Computed values

EAM (force field) gives AuAg4 (space group I4/m, no. 87) (external pressure of 10 GPa) a lowest optical phonon at the zone centre (negative if imaginary) of 108.8 cm⁻¹.
r2SCAN+rVV10 gives IrRh5Ni3 (space group P31m, no. 157) (cell parameters taken from Co5IrNi3) a density of states within about 0.2 eV of the Fermi level of 1.202 states/eV per atom.
HISS gives Hf2MnPd (space group Fm-3m, no. 225) a lowest optical phonon at the zone centre (negative if imaginary) of 147.3 cm⁻¹.
HISS predicts that RbKBr2F2 (space group Cmcm) (+3% biaxial strain in the (100) plane, other dimensions held) has a computed smallest direct gap of 4.057 eV.
LDA+U predicts that Mo2CrS2Se4 (space group P3m1) (-3% biaxial strain in the (0001) plane) (remark: not the ground state; doubtful) has a volume of 18 Å³ per atom.
DD-r2SCANH gives K2NaIrF6 (space group Fm-3m, no. 225) a computed smallest direct gap of 8.049 eV.
HISS+SOC predicts that MgAuAl4 (space group C2/m, no. 12) (remark: without LO-TO splitting) has a highest zone-center phonon of 343 cm⁻¹.
r2SCAN+rVV10+SOC gives ZrCu2Ga (space group Fm-3m, no. 225) a volume of 15 Å³ per atom.
HSEsol gives Pt3Au6ZnHg2 (space group Cmm2, no. 35) (ε_biax = +2% in the (100) plane, all other strains zero) a density of states within about 0.4 eV of the Fermi level of 0.254 states/eV per atom, an energy relative to the unstrained cell of 13.01 meV/atom and a mean in-plane stress, positive in tension of 5.840 GPa.
HISS predicts that AlB4As5 (space group R3m, no. 160) has a computed smallest direct gap of 2.094 eV.
r2SCAN gives Ag2CdSiTe4 (space group I-42m, no. 121) an electron effective mass of 0.09 electron masses.
PBEsol+D3(BJ) gives Sr4MgZnAl2In4 (space group P1) a density of states within about 0.4 eV of the Fermi level of 0.434 states/eV per atom.
PBEsol predicts that Zr5Ru (space group Cmmm, no. 65) (cell parameters taken from Nb5Ru) has a density of states within about 0.2 eV of the Fermi level of 0.989 states/eV per atom.
r2SCAN predicts that SnTaNbO6 (space group Cm, no. 8) (ε_biax = +1% in the (001) plane, all other strains zero) has an energy relative to the unstrained cell of 2.198 meV/atom and a mean in-plane stress, positive in tension of 2.358 GPa.
PBEsol gives W4Si3Ge (space group C2/m, no. 12) (remark: doubtful: it relaxed to a cell whose proportions differ from the given one's by over 8%) a bulk modulus of 221 GPa.
MS2 predicts that BaZn2AgGe (space group I4mm, no. 107) has a computed band gap of 0.0 eV.